Si0.5Ge0.5(100)-(2×1), with one F on each dimer atom, etch step (*Ge)GeF3 + *Ge-F → *Ge + *Ge + GeF4(g) (GeF4 leaving, with a neighbour's F; once the site has reacted with 2 F2), A = 1.22 nm² per surface cell by RPBE//r²SCAN+rVV10 (remark: not checked against measurements; one random arrangement of the alloy) -> reaction energy with the products still adsorbed 0.36 eV
amorphous form of Ga2O3, Ga atom (neighbours O at 1.84, 1.88, 1.92 and 1.99 Å; nearest metal Ga at 2.72 Å; 1.82 Å from the defect) at an O vacancy with one H 2.5 Å away (charge 0; as H on metal; the missing O was bonded to 3 Ga; the metals nearest to the vacant site are Ga at 1.8 Å, Ga at 1.8 Å, Ga at 2.5 Å, Ga at 3.1 Å and Ga at 3.4 Å) by HSE06 on r²SCAN geometries (remark: a learned potential made the glass; this form is never the stable one in HSE06) -> Ns↑ − Ns↓ in the atom's PAW sphere 0.018 electrons, p-orbital spin population in the atom's PAW sphere 0.027 electrons, d spin density integrated over the atom's PAW sphere 0.011 electrons
Hf(NEtMe)4 adsorbed on Si(111), with one Cl on each top Si atom, coverage 0.65 per nm², intact by RPBE-D3//r²SCAN+rVV10 (remark: not checked against measurements; the gap nearly closes, so it's sensitive to the cell and method) -> adsorption energy, negative when adsorption is favourable -0.64 eV
a-InZnO (In:Zn = 5:1), O atom (bonded to 3 In and 1 Zn; 3.26 Å from the defect) at an O vacancy (charge 0; the missing O was bonded to 2 In and 2 Zn; nearest metals In at 1.6 Å, Zn at 1.9 Å, In at 2.2 Å, Zn at 2.7 Å and In at 3.8 Å) by r2SCAN meta-GGA (remark: such values missed their lab check; a learned potential made the glass; it may ionize in a larger cell) -> ¹⁷O C_Q -1.93 MHz, quadrupolar asymmetry parameter ηQ 0.84
PtCl2(CO)···H2S precursor complex on the gas-phase oxidative-addition pathway to PtH(SH)Cl2(CO), calculated as a singlet by ωB97M-V//ωB97X-D3(BJ) (remark: not checked against measurements) -> enthalpy at 298 K with respect to the infinitely separated reactants -147.3 kJ/mol
overall reaction WCl5(g) + (5/2) H2O(g) = W(s) + (5/4) O2(g) + 5 HCl(g) by ωB97M(2) with measured sublimation enthalpies (remark: the same calculation in ωB97M-V missed its lab check) -> enthalpy of reaction at 298 K 6.40 eV
zincite (ZnO), Pt dopant on a Zn site (Pt_Zn), neutral, 2 unpaired electrons, off-centre Pt, 1×10²⁰ cm⁻³ defects, direction-averaged by HSE06 (partly with r²SCAN force constants) + T-matrix and Boltzmann transport (remark: the same calculation in r2SCAN missed its lab check; leaves out scattering by the defect's spin or reorientation) -> thermal conductivity (lattice part, 200 K) 31.6 W/(m·K), thermal conductivity (lattice part, 400 K) 19.2 W/(m·K), thermal conductivity (lattice part, 600 K) 13.6 W/(m·K)
wurtzite AlN (P63mc), Ga on Al's site next to Zn on Al's site, charge 0, spin 1/2, about Cs symmetry, nucleus: Zn with 4 N at 1.96 to 2.21 Å, part of the defect, 2.21 Å from the atom with the most spin by PBEsol on HSE06 geometries (remark: the isotropic part lacks core polarization) -> ⁶⁷Zn isotropic hyperfine interaction A_iso -15.0 MHz, ⁶⁷Zn anisotropic hyperfine constant b (A∥ = a + 2b) 8.27 MHz
chlorinated α-Al2O3(0001) with terminal Cl at 5.1 nm⁻² and bridging OH at 5.1 nm⁻², reaction O-H* + ZrCp(NMe2)3 → O-Zr(C5H5)(NMe2)2* + HNMe2 (first ligand exchange), lateral cell area of 1.37 nm² by ωB97M-V//r²SCAN+rVV10 (remark: r2SCAN+rVV10 missed its lab check on barriers; a higher saddle may lie on the way; a lower path may exist; the saddle covers only a later part of the step; the saddle covers only part of the step) -> Ea,rev (from an intermediate) 2.93 eV
rock salt MgO, Mn dopant on a Mg site (Mn_Mg), total magnetic moment 3 μB for q = +2 and 4 μB for q = +1 by r2SCAN meta-GGA (remark: the carrier changes its orbital on the way; such barriers missed their lab check, and real ones can be far lower) -> activation barrier for capture of an electron at charge +2, Marcus model 1.32 eV, classical barrier to hole trapping by the defect in charge state +1, from configuration-coordinate curves 0.00 eV, non-radiative hole-capture barrier by Marcus theory, starting from charge state +1 0.00 eV
gaseous SnI3, name: tin triiodide by binary-encounter-Bethe (BEB) theory on G0W0 levels//ωB97X-D3(BJ) (remark: not checked against measurements) -> Maxwellian-averaged ionization rate coefficient at an electron temperature of 2 eV 1.3e-15 m³/s, Maxwellian-averaged ionization rate coefficient at an electron temperature of 3 eV 9e-15 m³/s, Maxwellian-averaged ionization rate coefficient at an electron temperature of 5 eV 4.8e-14 m³/s, Maxwellian-averaged ionization rate coefficient at an electron temperature of 10 eV 2e-13 m³/s
surface reaction Ti(CH3)Cl3* + SiI3* → Ti(CH3)Cl2* + SiClI3* on the mixed Si/Ti-terminated C54-TiSi2(131) surface (axes a < b < c) by RPBE//rev-vdW-DF2 (remark: the barrier may be far too high, as the top wasn't joined to the reactant; no saddle, as the path falls straight to the products; a reactant or product has no intact minimum) -> ΔE_max of the proposed path vs. separately adsorbed reactants 1.96 eV
amorphous SiO2 of ordinary density, built by bond switching, reaction Si-O + HCl → Si-Cl + H-O of one molecule with one Si-O bond, at one 1.62 Å bond picked as typical, with the attacked Si bonded to 4 O, and the leaving O to 2 Si at an angle of 156° to the bond by r²SCAN+rVV10 (remark: not checked against measurements; the glass is a bond-switching model) -> energy of the molecular precursor state relative to the gas-phase molecule plus the empty glass -0.41 eV
[Hf(C3H6NO3)(OH)3(H2O)] dissolved in water, octahedral, singlet, ligand bound by 1 alcohol O and 1 carboxyl O, protonated at amine N; ligand, in any protonation state: L-serinate by B3LYP-D4/C-PCM with 12 explicit outer waters -> mean interatomic distance from Hf to the ligand's alcoholic O 2.077 Å, mean coordination bond length ⟨Hf–O(carboxyl)⟩ 2.196 Å, average Hf–O distance to the hydroxo ligands 2.052 Å, average Hf–Ow bond distance 2.295 Å, number of solute–H···OH₂ hydrogen bonds to the outer waters 5, number of hydrogen bonds donated to the solute by outer-shell water molecules 6
GdScO3 in its perovskite form, biaxially strained (111) film, ε = +2%, space group P21/c by r²SCAN+rVV10 (remark: not checked against measurements; 4f levels left out) -> relative contribution of O orbitals to the VB edge 0.94, fraction of Sc character at the bottom of the conduction band 0.79, fraction of Gd character at the bottom of the conduction band 0.15, fraction of O character at the bottom of the conduction band 0.06
the gas-phase dissociative electron attachment e⁻ + La(NH2)(NMe2)2 → La(NH2)(NMe2)⁻ + NMe2 by ωB97M-V//ωB97X-D3(BJ) (remark: not checked against measurements) -> thermochemical threshold at 0 K 2.90 eV
monoclinic ZrO2 (P21/c), Mg on Zr's site next to Ti on Zr's site, in its lowest form at each charge by r2SCAN meta-GGA (remark: not checked against measurements) -> relaxation volume ΔV_rel of the 0 charge state -4.9 Å³, strain derivative of the formation energy in charge state 0 under tensile biaxial strain in the (001) plane 122 meV/%, dE_f/dε (uniaxial stress ∥ [100], tensile ε > 0, q = 0) -14 meV/%
amorphous In-Ga-Zn-O (In:Ga:Zn = 1:3:6), O atom (bonded to 1 In and 3 Zn; 2.11 Å from the defect) at an O vacancy (charge +2; the missing O was bonded to 1 In and 3 Zn; nearest metals Zn at 2.2 Å, Zn at 2.2 Å, Zn at 2.3 Å, In at 2.4 Å and Zn at 3.0 Å) by r2SCAN meta-GGA (remark: such values missed their lab check; a learned potential made the glass; includes a lasting rearrangement of the glass) -> ¹⁷O C_Q 1.68 MHz, quadrupolar asymmetry parameter ηQ 0.30
three-step thermal ALD of Mo on the Mo(110) surface with sequential Mo(CH2CHCHCH2)3, O2 and H2 exposures, doses: 10 Pa for 2 s then 100 Pa for 10 s then 100 Pa for 10 s, with 5 s purges by a mean-field microkinetic model on rev-vdW-DF2 (worse than guessing on published processes) (remark: this model missed its lab check; depends on steps whose barriers are unknown; the precursor already loosens a ligand as it lands; the model has no sink for the precursor's carbon, so any that stays limits growth; saturation is unsure, as dense layers rebuild the surface; self-limited growth, with solid MoO2 favoured; not yet steady) -> net number of Mo atoms deposited per unit area per cycle at 300 °C 1.0 atoms/nm²
Hf substituted for one Si atom 4.5 Å below the Si-terminated hexagonal MoSi2(10-11) surface by BEEF-vdW on rescaled rev-vdW-DF2 geometries (remark: the same calculation in rev-vdW-DF2 missed its lab check on pure metals) -> substitution energy of Hf for Si relative to bulk Hf and bulk Si 1.46 eV
zinc blende ZnS (No. 216), Ni in an interstitial position (Ni_i), lowest-energy state along the hop path by DFT (PBEsol) (remark: not checked against measurements) -> relaxation volume ΔV_rel of the 0 charge state 6.3 Å³
wurtzite AlN with Be on 16.7% of the cation sites and Ge on 16.7% of the cation sites, stress-free, one quasi-random Al32Be8Ge8N48 cell, lowest unconstrained path found for polarization reversal in 48 formula units by DFT (PBEsol) (remark: not checked against measurements) -> ΔEsw (switching barrier) 87.6 meV per formula unit
hydroxyl-terminated monoclinic HfO2(-111) with 2.3 terminal and 2.3 bridged OH per nm², band of the antisymmetric Si-Cl stretch of Cl bonded to Si (2 modes per cell) at the reacting site after the step O-H* + Si2Cl6 → O-Si(SiCl3)Cl2* + HCl (SiCl3 = trichlorosilyl), A_cell = 1.3 nm² by rev-vdW-DF2 (remark: such values missed their lab check in r2SCAN+rVV10; the product may have lower forms) -> intensity-weighted band center in the harmonic approximation 549 cm-1
bare CoSi2(111), ending in a Si-Co-Si trilayer, surface Si atom (bonded to 4 Co and 3 Si, and to Mo of the adsorbate; 1.5 Å below the adsorbate-free surface's top heavy atom) beside reacted MoOCl4 (split into Cl2MoO (on Co and Si), Cl (on Si) and Cl (on Co and Si)), coverage 0.91 per nm² by RPBE ΔSCF on r²SCAN+rVV10 geometries (remark: its lab check passed, but had no case like this; other products may be lower) -> Si 2p3/2 binding energy (referenced to the Fermi level, calibrated to one measured line) 99.58 eV, EB(Si 2p3/2) − EB(substrate Si 2p3/2) 0.09 eV